DFT results

| Crystal | Space group | Case | Theory | Lowest zone-center optical phonon frequency (negative if imaginary) [cm^-1] | ⟨ε_∞⟩ | Directionally averaged long-wavelength refractive index |
|---|---|---|---|---|---|---|
| Tl3VO4 | No. 44 | +0.75% [100] uniaxial strain | DFT-PBEsol | 21.57 | 5.822 | 2.413 |